Calculated properties

Y23Al8RhO48 (P1) was studied in DFT (r2SCAN), where its shear modulus equals 69 GPa and its Young's modulus equals 177 GPa. Within DFT (r2SCAN), Zr2GeSiAsTe (P4/nmm) is found to have a shear modulus of 67 GPa and a Young's modulus of 165 GPa. Within r2SCAN+rVV10, MgInO(PO4) (Pnnm) is found to have a shear modulus of 46 GPa and a Young's modulus of 116 GPa. copper(I) perrhenate (Cmcm) was studied in r2SCAN+U, where its shear modulus equals 15 GPa and its Young's modulus equals 39 GPa. Within r2SCAN+rVV10, Rb4Li8Bi3 (P-3m1) is found to have a shear modulus of 5 GPa and a Young's modulus of 13 GPa. PdSe (P42/mbc) was studied in DFT (r2SCAN), where its shear modulus equals 25 GPa and its Young's modulus equals 69 GPa. Within DFT (r2SCAN), Sc8B8N3Cl (P3m1) is found to have a shear modulus of 152 GPa and a Young's modulus of 352 GPa. pyrochlore yttrium dititanate was studied in DFT (r2SCAN), where its shear modulus equals 111 GPa and its Young's modulus equals 281 GPa.